Simulation summary

DFT-LDA predicts that TiWC₂(101̄0) (space group R3̄m) (3.5 Å film) has a theoretical VBM–CBM gap of 0.0 eV.